First-principles data

Nb4VCrMn6 in I4/mmm by PBEsol -> longitudinal speed of sound in a polycrystal 6.571 km/s, transverse speed of sound in a polycrystal 3.275 km/s, elastic Debye temperature 465.6 K
PdAl₂ in P-62m by AM05 -> formation energy -0.60 eV per atom
K2TiCl2I4 in C2/m, on the lattice of K2HfCl2I4 by GW (G0W0 from PBEsol) -> calculated band gap 2.69 eV
In3GaTe2SeS in Cm, +6.75% shear strain between [001] and [010] by r2SCAN+D3(BJ) -> energy relative to the unstrained cell 10.48 meV/atom, shear stress 1.580 GPa
Al2S3 in Cc by HSE06 -> calculated band gap 3.66 eV; vs experiment: Al2S3 (P61): band gap = 4.1 eV
HgMg4S5 in I-4m2 by rev-vdW-DF2 -> hole mass (harmonic mean over directions) 0.704 m_e
YInF6 in Fm-3m by SCAN -> calculated smallest direct gap 6.757 eV
BaNiZnBr6 in P312 by r²SCAN -> volume 30.7 Å³ per atom
Al₂In₂NP₂As in Pm by PBEsol -> formation energy -0.37 eV per atom
Ca₂OTe in I-42d, keeping the Cd₂OTe lattice by SevenNet-l3i5 (machine-learned potential) -> lowest optical phonon at the zone centre (negative if imaginary) -65.58 cm⁻¹
Lu₂BiSbO₆ in R3 by r²SCAN -> calculated band gap 3.62 eV
LiNbSe₃ in R3c by PBEsol -> volume 21.5 Å³ per atom